Computed values

According to r2SCAN, LiCuF$_5$ [C2/c, No. 15] has a CBM effective mass of 1.60 mₑ. At the r2SCAN+U level, goethite (FeO(OH)) [Pnma] shows a CBM effective mass of 4.00 mₑ. At the r2SCAN level, Li8RhO6 [R-3] shows a CBM effective mass of 18.00 mₑ. At the r2SCAN level, Rb$_2$AsOF$_5$ [I4mm, No. 107] shows a CBM effective mass of 0.83 mₑ. According to r2SCAN, Ca$_2$HfSnO$_6$ [P2$_1$/c, No. 14] has a CBM effective mass of 0.66 mₑ. According to r2SCAN, BiPdSbO$_6$ [P312, No. 149] has a CBM effective mass of 0.64 mₑ. According to r2SCAN+rVV10, C$_{11}$H$_{13}$FN$_2$O$_5$ [P$\bar{1}$, No. 2] has a CBM effective mass of 6.10 mₑ. According to r2SCAN, TlC$_4$O$_2$F$_2$ [P$\bar{1}$, No. 2] has a CBM effective mass of 1.20 mₑ. According to r2SCAN, Sr6La4Zn3Ru2O20 [P1] has a CBM effective mass of 13.00 mₑ. At the r2SCAN+rVV10 level, AgScI$_4$ [P2/m, No. 10] shows a CBM effective mass of 1.30 mₑ. At the r2SCAN+U level, Ba$_4$YMo$_3$O$_{12}$ [Immm, No. 71] shows a CBM effective mass of 2.40 mₑ. At the r2SCAN+rVV10 level, Y$_2$Te$_3$ [P2$_1$/m, No. 11] shows a CBM effective mass of 0.64 mₑ.